Simulation summary

Formula & Symmetry & System & Functional & Remark & Result \\
\hline
PdNiSi2 & Pmn21 & under biaxial strain of +1% in the (100) plane & DFT-PBE & - & density of states within about 0.2 eV of the Fermi energy 0.284 states/eV per atom; strain energy Es 1.203 meV atom⁻¹; average in-plane stress (tensile positive) 1.222 GPa \\
NaLiSc2Te4 & P4/mmm & - & AM05 & doubtful & density of states within about 0.2 eV of the Fermi energy 0.161 states/eV per atom \\
YScAl2O6 & P-3m1 & - & SevenNet-l3i5 (machine-learned potential) & - & modulus of rigidity (Hill average) 85.11 GPa; Young's modulus (Voigt–Reuss–Hill average) 220.4 GPa; single-crystal elastic constant C11 261.8 GPa; single-crystal elastic constant C12 125.5 GPa; single-crystal elastic constant C13 142.6 GPa; single-crystal elastic constant C33 270.0 GPa \\
BaSrPb2O6 & P4/mmm & - & SevenNet-l3i5 (machine-learned potential) & without LO-TO splitting & maximum zone-center phonon frequency (no LO-TO splitting) 577 1/cm \\
GeSi2N4 & Pm & under biaxial strain of -1.6% in the (100) plane & DFT-PBE & - & lattice constant a 7.853 Å; unit-cell edge length b 2.948 Å; unit-cell edge length c 7.716 Å; D_calc 3.927 g/cc; avg. NN distance rNN 1.754 Å; shortest Ge–neighbor distance in the first coordination shell 1.820 Å \\
barium metaniobate & P4/mmm & - & MACE-MPA-0 (machine-learned potential) & - & lowest ω_opt(Γ) (< 0 if imaginary) -186.1 1/cm \\
HfMoS4 & - & sheet, +2.25% biaxial strain in its plane & DFT (r2SCAN) & - & ionization potential (IP) 6.40 eV \\
ordered W0.5Mo0.5 & R-3m & - & DFT-PBE & - & density of states within about 0.2 eV of the Fermi energy 0.806 states/eV per atom; structural energy difference relative to the P4/mmm form 391.4 meV atom⁻¹ \\